Computed values

| compound | symmetry | theory | remark | ΔH_mix relative to SnPtS2Se2 (P-3m1) and WPtS2Se2 (P-3m1) [meV per atom] |
|---|---|---|---|---|
| Pt2S4Se4SnW | C2/m | vdW-DF-cx | doubtful: it includes the strain energy of another functional's geometry | -23.65 |